First-principles data

HISS predicts that interstitial H in amorphous Al-Sn-Zn oxide (Al:Sn:Zn = 1:2:4) (mean over sites) (remark: a learned potential made the glass; not checked against measurements; leaves out levels buried in the valence band, so may be too shallow; some of its traps are shallow in r2SCAN, and may ionise in a larger cell) has a filled Kohn–Sham defect state relative to the conduction-band bottom, charge -1, hydroxyl neighbouring two trapped electrons of -1.90 eV. HSE06 gives one H substituting for O in amorphous SnO$_2$ (3-site average, 2 Sn around the site) (remark: a learned potential made the glass; not checked against measurements; leaves out levels buried in the valence band; some of its traps are shallow in r2SCAN, and may ionise in a larger cell) an occupied Kohn-Sham defect level with respect to the conduction band edge, charge -1 of -0.80 eV. HSE06 predicts that oxygen vacancy (V_O) in amorphous indium silicon oxide with In:Si = 14:1 (average of 5 O sites with 3 nearest-neighbor In) (remark: a learned potential made the glass; probably too shallow; leaves out levels buried in the valence band; some of its traps are shallow in r2SCAN, and may ionise in a larger cell) has an occupied Kohn-Sham defect level with respect to the conduction band edge, charge 0 of -1.06 eV.